{"formula": "Ag12Zn3Sn", "sg": "P4/mmm", "case": "neutral Zn-on-Ag antisite (site 5 of 5), 32-atom cell, from the pure elements", "xc": "SG4", "remark": "doubtful: it includes the strain energy of another functional's geometry", "energy of formation [eV]": 0.05}
{"formula": "Br2CsFSn", "sg": "#2", "case": "neutral bromine self-interstitial (Br(i)), relative to the pure elements, supercell of 30 atoms", "xc": "LDA", "remark": "doubtful: it includes the strain energy of another functional's geometry", "energy of formation [eV]": 0.09}
{"formula": "MoS3Se5W3", "sg": "#6", "case": "antimony on the molybdenum site (Sb(Mo)), substitution level 1/4", "xc": "r2SCAN+rVV10", "cell length a [Å]": 5.703, "unit-cell edge length b [Å]": 3.292, "unit-cell edge length c [Å]": 12.90, "mean distance between the dopant and its 6 nearest neighbours [Å]": 2.624, "change in average atomic volume [%]": 1.959}
{"formula": "Ga4TeS3", "sg": "Cm", "case": "sheet, 2 layers", "xc": "rVV10", "energy of cleavage [J/m²]": 0.32}
{"formula": "PbS5Sn4", "sg": "#79", "xc": "r2SCAN", "reciprocal of the direction-averaged inverse hole effective mass [mₑ]": 0.368}
{"formula": "Be2HgS4Zn", "sg": "#6", "xc": "PBEsol", "mean atomic volume [A^3/atom]": 17.7}
{"formula": "O6Ta2V", "sg": "#136", "xc": "GW (G0W0 from r2SCAN)", "remark": "not the ground state", "computed largest eigenvalue gap in the neighborhood of the Fermi level [eV]": 0.688, "computed HOMO-LUMO gap [eV]": 0.688}
{"formula": "In2Ir", "sg": "#225", "case": "neutral indium self-interstitial (In(i)), 24-atom host supercell, Ir-rich regime", "xc": "r2SCAN-L", "remark": "doubtful: it includes the strain energy of another functional's geometry", "energy of formation [eV]": 1.79}
{"formula": "Al2In5Sb7", "sg": "#1", "case": "neutral indium vacancy defect (Vac(In)) (site 3 of 3), relative to the pure elements, supercell of 42 atoms", "xc": "r2SCAN", "remark": "doubtful", "energy of formation [eV]": 2.92}
{"formula": "2H-TaS2", "sg": "P63/mmc", "xc": "TASK", "density of electronic states g(E) within roughly 0.4 eV on either side of the Fermi level [states/eV per atom]": 0.586}
{"formula": "Al2PAs", "sg": "I-42d", "case": "(110) surface, 7.9 Å film", "xc": "PBEsol", "computed E_g^dir [eV]": 1.480}
{"formula": "Al4NP3", "sg": "#160", "xc": "HSE06", "computed VBM–CBM gap [eV]": 1.19}
{"formula": "CoSiTi", "sg": "#189", "case": "iron on the cobalt site (Fe(Co)), substitution level 1/9", "xc": "r2SCAN+rVV10", "ΔE_sub [eV]": 0.51}
{"formula": "CoFeNiPt(100) surface", "sg": "#119", "case": "film 7.3 angstroms in thickness", "xc": "PET-OMat-S (machine-learned potential)", "surface formation energy [J/m²]": 2.26}
{"formula": "AlFeRuTa", "sg": "#216", "case": "neutral aluminum-on-iron antisite (Al(Fe)), supercell of 32 atoms", "xc": "r2SCAN", "remark": "doubtful: the moment doesn't fit the electron count, so bands are partly filled on this k-mesh", "M_tot per cell [Bohr magnetons]": 0.778, "largest atomic spin magnetic moment [Bohr magnetons]": 0.419}
{"formula": "ordered In0.4Ga0.6P", "sg": "#119", "case": "neutral indium vacancy defect (Vac(In)), relative to the pure elements, supercell of 30 atoms", "xc": "r2SCAN+rVV10", "energy of formation [eV]": 4.30}